1. MgHg4STeSe3 [Pm]: PET-MAD-S 1.6 (machine-learned potential) shear modulus (Hill average) 13.54 GPa, Young's modulus (Hill average) 36.90 GPa, highest zone-centre vibration of the computed cell 303.9 cm⁻¹, energy of mixing from MgHg4SSe4 and MgHg4STe4 in the R3m structure 11.00 meV/atom, Poisson's ratio (Hill average) 0.363, longitudinal speed of sound in a polycrystal 3.026 km/s
2. TiCu2Al [Fm-3m], (110) surface, 6.3 Å film: r2SCAN work function 4.59 eV
3. Co3NiCu2 [P-6m2]: HSE06 net moment 1.05 μB/atom
4. (1 0 0) V4FeGe3 surface [I4/mcm], slab thickness = 9.4 Å: PBEsol work function 4.48 eV
5. (1 1 0) Zr4PdAu surface [P4/mmm], slab thickness = 4.7 Å: vdW-DF3-opt2 work function 4.12 eV
6. Au2InSn3 [P-6m2], Sb_Sn center (site 4 of 4), substituted fraction x = 1/18: r2SCAN+D3(BJ)-ATM (remark: doubtful) substitution energy 0.20 eV
7. SnPtGe [F-43m], Va_Sn⁰ center, 24-atom host supercell: r2SCAN mean outward shift of the defect site's first shell of neighbours 0.016 Å, largest shift of a host atom 0.166 Å
8. TaRuCo [P6_3/mmc]: HSE06 (remark: doubtful: it includes the strain energy of another functional's geometry) energy of formation -0.19 eV/atom
9. SrLa4Te5 [I4/mmm]: PBEsol density of states within about 0.4 eV of the Fermi level 0.617 states/eV per atom
10. Zn2SiGeP3Sb [P1]: AM05 mean electron mass 0.18 m_e
11. HfNi8 [I4/mmm]: PET-OMat-S (machine-learned potential) shear modulus (Hill average) 77.81 GPa, Young's modulus (Hill average) 205.3 GPa, elastic constant C11 318.1 GPa, elastic constant C12 92.54 GPa, elastic constant C13 157.1 GPa, elastic constant C33 253.6 GPa
12. (10-10) MgVN2 surface [R-3m], slab thickness = 5.8 Å: SevenNet-0 (machine-learned potential) surface energy 1.68 J/m2
13. K4Na2AsBi [P-6m2], Se substituting for As, 1 in 4: HSE06 largest spin moment on one atom 0.011 μB
14. Y4RuIr [C2/c], Au substituting for Ir, 1 in 4: HSE06 density of states within about 0.4 eV of the Fermi level 0.681 states/eV per atom
15. Ti3Cu6Al [Amm2]: PBEsol lattice constant a 4.242 Å, lattice constant b 4.246 Å, lattice constant c 14.59 Å
16. Na4UO5 [I4/m], Va_O⁰ center (5-fold site), 40-atom host supercell: PBEsol+SOC (remark: doubtful: the moment doesn't fit the electron count, so bands are partly filled on this k-mesh) net spin moment of the cell 1.642 μB, largest spin moment on one atom 0.812 μB, largest orbital moment on one atom, in size 0.740 μB